TaHf4VC3 (space group P3m1)
functional: PET-OMat-S (machine-learned potential)
Voigt–Reuss–Hill shear modulus: 69.77 GPa
isotropic Young's modulus in the Voigt–Reuss–Hill (VRH) scheme: 182.4 GPa
second-order elastic constant C11: 326.8 GPa
second-order elastic constant C12: 78.00 GPa
second-order elastic constant C13: 74.51 GPa
second-order elastic constant C33: 310.1 GPa

monoclinic AsBIn4P2Sb2 (space group Cm)
functional: DFT (PBEsol)
Voigt–Reuss–Hill shear modulus: 30.78 GPa
isotropic Young's modulus in the Voigt–Reuss–Hill (VRH) scheme: 79.06 GPa
ω_max(Γ) of the simulation cell: 654.1 1/cm
E_mix (ref. In4BAs3Sb2 and In4BP3Sb2, both Cm): -3.043 meV atom⁻¹
VRH Poisson's ratio: 0.284
hardness (Vickers, empirical estimate): 4.648 GPa

orthorhombic GeSc3Se2 (space group Immm)
functional: MACE-MPA-0 (machine-learned potential)
Voigt–Reuss–Hill shear modulus: 52.88 GPa
isotropic Young's modulus in the Voigt–Reuss–Hill (VRH) scheme: 125.6 GPa
VRH Poisson's ratio: 0.187
vL (polycrystal): 5.304 km s⁻¹
transverse sound velocity vt of the polycrystalline aggregate: 3.290 km s⁻¹
ΘD (elastic): 393.3 K

orthorhombic CuInTiZn (space group Pmmm)
functional: PET-OMAD-S (machine-learned potential)
Voigt–Reuss–Hill shear modulus: 47.82 GPa
isotropic Young's modulus in the Voigt–Reuss–Hill (VRH) scheme: 125.3 GPa
VRH Poisson's ratio: 0.310
vL (polycrystal): 4.730 km s⁻¹
transverse sound velocity vt of the polycrystalline aggregate: 2.483 km s⁻¹
ΘD (elastic): 330.8 K

monoclinic K3LaTe6Y2 (space group C2/m)
functional: PET-OMAD-S (machine-learned potential)
Voigt–Reuss–Hill shear modulus: 15.03 GPa
isotropic Young's modulus in the Voigt–Reuss–Hill (VRH) scheme: 38.15 GPa
ω_max(Γ) of the simulation cell: 163.9 1/cm
E_mix (ref. KLaTe2 and KYTe2, both R-3m): 1.333 meV atom⁻¹
VRH Poisson's ratio: 0.270
vL (polycrystal): 3.186 km s⁻¹

orthorhombic IrPtW2 (space group Pmm2)
functional: PET-OMat-S (machine-learned potential)
Voigt–Reuss–Hill shear modulus: 160.1 GPa
isotropic Young's modulus in the Voigt–Reuss–Hill (VRH) scheme: 407.2 GPa
VRH Poisson's ratio: 0.271
vL (polycrystal): 5.000 km s⁻¹
transverse sound velocity vt of the polycrystalline aggregate: 2.800 km s⁻¹
ΘD (elastic): 373.4 K

orthorhombic As3SScY3 (space group Amm2)
functional: PET-OMAD-S (machine-learned potential)
Voigt–Reuss–Hill shear modulus: 54.71 GPa
isotropic Young's modulus in the Voigt–Reuss–Hill (VRH) scheme: 135.9 GPa
ω_max(Γ) of the simulation cell: 278.1 1/cm
E_mix (ref. Sc4As3S and Y4As3S, both Cmmm): 20.17 meV atom⁻¹
VRH Poisson's ratio: 0.242
vL (polycrystal): 5.476 km s⁻¹

orthorhombic MgPt2Ta (space group Pmm2)
functional: PET-OMAD-S (machine-learned potential)
Voigt–Reuss–Hill shear modulus: 77.76 GPa
isotropic Young's modulus in the Voigt–Reuss–Hill (VRH) scheme: 205.3 GPa
VRH Poisson's ratio: 0.320
vL (polycrystal): 4.340 km s⁻¹
transverse sound velocity vt of the polycrystalline aggregate: 2.233 km s⁻¹
ΘD (elastic): 296.4 K

rhombohedral ordered Hg0.25Zn0.75S0.25Te0.75 (space group R3m)
functional: SevenNet-l3i5 (machine-learned potential)
Voigt–Reuss–Hill shear modulus: 15.16 GPa
isotropic Young's modulus in the Voigt–Reuss–Hill (VRH) scheme: 40.67 GPa
second-order elastic constant C11: 63.93 GPa
second-order elastic constant C12: 32.76 GPa
second-order elastic constant C13: 27.39 GPa
second-order elastic constant C33: 82.07 GPa

monoclinic ordered PbSe0.8Te0.2 (space group C2/m)
functional: DFT (PBEsol)
Voigt–Reuss–Hill shear modulus: 29.13 GPa
isotropic Young's modulus in the Voigt–Reuss–Hill (VRH) scheme: 73.50 GPa
VRH Poisson's ratio: 0.262
vL (polycrystal): 3.283 km s⁻¹
transverse sound velocity vt of the polycrystalline aggregate: 1.866 km s⁻¹

orthorhombic Mo2PSi (space group Pmn21)
functional: PET-MAD-S 1.6 (machine-learned potential)
Voigt–Reuss–Hill shear modulus: 138.6 GPa
isotropic Young's modulus in the Voigt–Reuss–Hill (VRH) scheme: 337.3 GPa
VRH Poisson's ratio: 0.217
vL (polycrystal): 7.328 km s⁻¹
transverse sound velocity vt of the polycrystalline aggregate: 4.406 km s⁻¹
ΘD (elastic): 593.7 K

rhombohedral O6Pb3Si (space group R-3)
functional: DFT (PBEsol)
Voigt–Reuss–Hill shear modulus: 49.03 GPa
isotropic Young's modulus in the Voigt–Reuss–Hill (VRH) scheme: 131.0 GPa
second-order elastic constant C11: 184.1 GPa
second-order elastic constant C12: 98.46 GPa
second-order elastic constant C13: 98.03 GPa

CaCd2PdPt (space group Cmcm)
functional: PET-MAD-S 1.6 (machine-learned potential)
Voigt–Reuss–Hill shear modulus: 21.50 GPa
isotropic Young's modulus in the Voigt–Reuss–Hill (VRH) scheme: 59.42 GPa
VRH Poisson's ratio: 0.382
vL (polycrystal): 3.587 km s⁻¹
transverse sound velocity vt of the polycrystalline aggregate: 1.566 km s⁻¹
ΘD (elastic): 189.5 K

tetragonal Bi2CaMg5N2 (space group I4/mmm)
functional: PET-OMAD-S (machine-learned potential)
Voigt–Reuss–Hill shear modulus: 53.02 GPa
isotropic Young's modulus in the Voigt–Reuss–Hill (VRH) scheme: 127.5 GPa
ω_max(Γ) of the simulation cell: 436.4 1/cm
VRH Poisson's ratio: 0.202
vL (polycrystal): 5.019 km s⁻¹
transverse sound velocity vt of the polycrystalline aggregate: 3.066 km s⁻¹

YTaGa (space group P4/nmm)
functional: SevenNet-l3i5 (machine-learned potential)
Voigt–Reuss–Hill shear modulus: 18.42 GPa
isotropic Young's modulus in the Voigt–Reuss–Hill (VRH) scheme: 51.75 GPa
second-order elastic constant C11: 113.6 GPa
second-order elastic constant C12: 96.67 GPa
second-order elastic constant C13: 61.72 GPa
second-order elastic constant C33: 144.9 GPa

ZrAuIn (space group P63/mmc)
functional: PET-OMAD-S (machine-learned potential)
Voigt–Reuss–Hill shear modulus: 28.37 GPa
isotropic Young's modulus in the Voigt–Reuss–Hill (VRH) scheme: 78.76 GPa
relative energy vs. the F-43m polymorph: 29.83 meV atom⁻¹
VRH Poisson's ratio: 0.388
vL (polycrystal): 3.717 km s⁻¹
transverse sound velocity vt of the polycrystalline aggregate: 1.590 km s⁻¹